Computed values

compound & symmetry & case & theory & remark & result \\
\hline
monoclinic hafnium(IV) oxide & - & point defect Os$_{Hf}$, N↑ − N↓ equivalent to 3 μB at q = +1 and 2 μB at q = 0 & r2SCAN & such energies were too low in their lab check & vertical transition energy for radiative electron capture, initial charge state +1 1.72 eV; optical ionization energy (vertical) for electron detrapping from charge 0 3.25 eV \\
beta-trisilicon tetranitride & - & point defect C$_{i}$, N↑ − N↓ equivalent to 0 μB at q = +4 and 1 μB at q = +3 & HISS & an unsure charge correction; such values missed their lab check & vertical transition energy for radiative electron capture, initial charge state +4 4.83 eV; Franck-Condon photoionization energy for hole release from charge +4 1.80 eV \\
beta-gallium sesquioxide & - & point defect As$_{O}$, O site with Ga coordination number 3 and average bond distance 1.91 Å, supercell moment 1 μB for charge 0, 0 μB for charge -1 & HSE06 & one charge is never the lowest (negative U); such energies were too low in their lab check & vertical transition energy for radiative electron capture, initial charge state 0 0.22 eV; optical ionization energy (vertical) for electron detrapping from charge -1 2.34 eV \\
wurtzite gallium mononitride & - & point defect Pt$_{Ga}$, N↑ − N↓ equivalent to 1 μB at q = +2 and 2 μB at q = +1 & DD-r²SCAN & such values missed their lab check & vertical transition energy for radiative electron capture, initial charge state +2 2.56 eV; optical ionization energy (vertical) for electron detrapping from charge +1 3.63 eV; vertical photoluminescence energy for hole capture at charge +1 0.06 eV; Franck-Condon photoionization energy for hole release from charge +2 1.13 eV \\
alpha-quartz silicon(IV) oxide & - & Va$_{O}$-Hf$_{Si}$ pair, N↑ − N↓ equivalent to 1 μB at q = +1 and 0 μB at q = 0 & HISS & one charge is never the lowest (negative U); such values missed their lab check & vertical transition energy for radiative electron capture, initial charge state +1 4.05 eV; optical ionization energy (vertical) for electron detrapping from charge 0 7.28 eV; vertical photoluminescence energy for hole capture at charge 0 1.69 eV; Franck-Condon photoionization energy for hole release from charge +1 4.92 eV \\
4H-carborundum & - & point defect Mn$_{Si}$, at the h site of Si, total magnetic moment 4 μ_B for q = -1 and 5 μ_B for q = -2 & HISS & such values missed their lab check & vertical transition energy for radiative electron capture, initial charge state -1 1.09 eV; optical ionization energy (vertical) for electron detrapping from charge -2 1.82 eV; vertical photoluminescence energy for hole capture at charge -2 1.86 eV; Franck-Condon photoionization energy for hole release from charge -1 2.59 eV \\
baddeleyite (zirconium(IV) oxide) & - & point defect S$_{O}$, O site with Zr coordination number 3 and average bond distance 2.09 Å, supercell moment 0 μB for charge +2, 1 μB for charge +1 & r2SCAN & it has rearranged away from the named sites; one charge is never the lowest (negative U); such energies were too low in their lab check & vertical transition energy for radiative electron capture, initial charge state +2 0.38 eV \\
elemental silicon-I & - & H$_{i}$-Sb$_{Si}$ pair, N↑ − N↓ equivalent to 0 μB at q = +2 and 1 μB at q = +1 & DD-r²SCAN & one charge is never the lowest (negative U); the pair isn't bound at some charges; such values missed their lab check & vertical transition energy for radiative electron capture, initial charge state +2 0.51 eV; optical ionization energy (vertical) for electron detrapping from charge +1 0.63 eV; vertical photoluminescence energy for hole capture at charge +1 0.51 eV; Franck-Condon photoionization energy for hole release from charge +2 0.64 eV \\
indium gallium zinc oxide & P2/m & H$_{i}$-Va$_{Ga}$ pair, cation-ordered cell, M = 0 μB at charge 0, M = 1 μB at charge -1, metastable structure in charge state 0 & HISS & one charge is never the lowest (negative U); a lower electronic state was found; one charge would lose its carrier to a band; such values missed their lab check & vertical transition energy for radiative electron capture, initial charge state 0 3.39 eV; Franck-Condon photoionization energy for hole release from charge 0 0.65 eV \\